Calculated properties

Task: estimate the r2SCAN result for monoclinic FePtPd2Ni2 (C2, No. 5).
Answer: DOS within ~0.2 eV of EF 0.756 states/eV per atom, spin polarization near the Fermi level -63.14 % and largest single-site spin moment (m_max) 3.337 Bohr magnetons

Task: estimate the rev-vdW-DF2 result for Pt2Mo-type VNi2.
Answer: DOS within ~0.2 eV of EF 0.868 states/eV per atom and Fermi velocity averaged over the Fermi surface 3.486 10⁵ m/s

Task: estimate the r2SCAN result for the (1 1 0) facet of Heusler NbRu2Al (6.6 Å thick film).
Answer: DOS within ~0.2 eV of EF 0.730 states/eV per atom

Q: What does PBEsol give for NiCuAl3 (P3m1)?
A: The DOS within ~0.2 eV of EF is 0.199 states/eV per atom.

Task: estimate the r2SCAN result for delta-WN (P-6m2).
Answer: DOS within ~0.2 eV of EF 0.502 states/eV per atom and Fermi velocity averaged over the Fermi surface 7.198 10⁵ m/s

Q: What does r2SCAN give for a (100)-oriented slab of ordered Hf0.5Zr0.5Si (around 11 Å in thickness, indices relative to the ordered structure's axes, outermost Zr exchanged for Nb)?
A: The DOS within ~0.2 eV of EF is 0.457 states/eV per atom.

Q: What does PBEsol give for the (10-10) facet of hexagonal ScHfSi (P63/mmc, No. 194) (4.0 Å thick film)?
A: The DOS within ~0.2 eV of EF is 1.564 states/eV per atom.

Q: What does PBEsol give for the (1 0 0) facet of orthorhombic VCoSi (Pnma, No. 62) (8.9 Å thick film)?
A: The DOS within ~0.2 eV of EF is 0.840 states/eV per atom.

Q: What does r2SCAN give for tetragonal PtPb4 (P4/nbm, No. 125)?
A: The DOS within ~0.2 eV of EF is 0.517 states/eV per atom.

Q: What does PW91 give for the (11-20) facet of trigonal Ga2CO (P3m1, No. 156) (9.9 Å thick film)?
A: The DOS within ~0.2 eV of EF is 0.081 states/eV per atom.

Task: estimate the WC result for the (11-20) surface of HfZrN2 (P-6m2) (9.5 Å film).
Answer: DOS within ~0.2 eV of EF 0.498 states/eV per atom

Task: estimate the PBE result for the (10-10) facet of hexagonal Ta2ZrN3 (P-62m, No. 189) (18.3 Å thick film).
Answer: DOS within ~0.2 eV of EF 0.353 states/eV per atom

Task: estimate the PBEsol result for the (11-20) facet of rhombohedral YLuAsBi (R3m, No. 160) (6.3 Å thick film).
Answer: DOS within ~0.2 eV of EF 0.543 states/eV per atom

Q: What does PBE give for a (110)-oriented slab of IrCuAl2 (thickness ~8 Å, Pt replacing the outermost Al atoms)?
A: The DOS within ~0.2 eV of EF is 0.628 states/eV per atom.

Q: What does PBE give for rhombohedral AlTaCSi (R3m, No. 160)?
A: The DOS within ~0.2 eV of EF is 0.269 states/eV per atom and the Fermi velocity averaged over the Fermi surface is 6.362 10⁵ m/s.

Task: estimate the LDA (VWN) result for the (1 1 1) facet of Mo (6.4 Å thick film).
Answer: DOS within ~0.2 eV of EF 1.102 states/eV per atom